* LaIr4B4 (space group P42/n): r²SCAN energy of formation -0.64 eV/atom
* RbAlF2Cl2 (space group P4/mmm): GGA-PBEsol calculated band gap 4.98 eV
* Nb2Sn3S6Se4 (space group Cm), sheet, 1 layer: LDA (remark: doubtful) electron affinity 5.68 eV
* ScHf2N3(10-10) slab (space group P-3m1), 13.7 Å film: PET-OMat-S (machine-learned potential) surface energy 2.69 J/m2
* CdAs2 (space group I4122), substitutional Ru on the Cd site, 1 in 8: LDA (remark: doubtful: it includes the strain energy of another functional's geometry) substitution energy 2.39 eV
* Ca2MgPt4Al3 (space group P-4m2), substitutional Pb on the Mg site, 1 in 4: vdW-DF2 (remark: doubtful: it includes the strain energy of another functional's geometry) substitution energy 1.78 eV
* Mn2Zn5 (space group C2/c), (110) surface, 8.6 Å film: GGA-PBEsol (remark: not the ground state) net moment 0.87 μB/atom
* Mg2CrCo3S8 (space group R-3m), neutral Mg-site vacancy, 28-atom cell: MS-B86bl (remark: not the ground state) net spin moment of the cell 4.011 μB, largest spin moment on one atom 2.891 μB
* L12 Pt3In (space group Pm-3m), Ti substituting for In, 1 in 8: GGA-PBEsol (remark: doubtful) substitution energy -2.50 eV
* Pb3Hg3SeTe4S (space group Cm): PET-OMAD-S (machine-learned potential) transverse speed of sound in a polycrystal 0.962 km/s, elastic Debye temperature 101.0 K
* Ta9Ni2S6 (space group P-62m), substitutional Se on the S site (4-fold site), 16.7% Se: HSE density of states within about 0.4 eV of the Fermi level 0.320 states/eV per atom
* ordered K1.5Na1.5Bi(11-20) slab (space group P3m1), 11.3 Å film: r²SCAN electron affinity 2.55 eV
* CaMgAu2(11-20) slab (space group R-3m), 11.6 Å film: r2SCAN+SOC (remark: doubtful: it includes the strain energy of another functional's geometry) surface energy 0.91 J/m2
* ZrTaS2Te2 (space group P3m1), substitutional vanadium on the Ta site, 1 in 4: r2SCAN+D3(BJ) lattice constant a 3.689 Å, lattice constant c 12.70 Å, mean distance from the doped site to its 3 nearest neighbours 2.499 Å, change in volume per atom 0.928 %
* Pb6S5 (space group C2/m), (110) surface, 5.9 Å film: PET-MAD-S 1.6 (machine-learned potential) surface energy 0.29 J/m2
* Pd3Ge (space group I4/mcm), neutral Pd-site vacancy (12-fold site), 32-atom cell, Ge-rich: LDA (remark: doubtful: it includes the strain energy of another functional's geometry) defect formation energy 1.15 eV
* Ti3MoGa2(110) slab (space group P4/mmm), 9.0 Å film: GGA-PBEsol surface energy 2.06 J/m2
* Ba2TaO4(001) slab (space group I4/mmm), 6.6 Å film: HSE work function 2.52 eV
* Sc4SiS3 (space group I4/mmm), substitutional Te on the S site (site 1 of 2), 1 in 12: r²SCAN density of states within about 0.4 eV of the Fermi level 0.375 states/eV per atom
* HfAgZn (space group P-62m): GGA-PBEsol (remark: without LO-TO splitting) top optical phonon 188 cm-1
* Ba2InGaO5 (space group Ima2): MACE-MPA-0 (machine-learned potential) energy of formation -2.34 eV/atom
* V3Ir5 (space group Amm2): HSE volume 13.5 Å³/atom
* ordered CaAuP0.5Sb0.5 (space group P3m1): GGA-PBEsol lattice constant a 4.448 Å, lattice constant c 7.827 Å, density 7.762 g/cm³, mean distance to the nearest neighbour 2.762 Å, shortest distance between two atoms 2.578 Å
* PdAu3 (space group P63/mmc), (0001) surface, 9.4 Å film: r2SCAN+SOC (remark: doubtful) work function 5.25 eV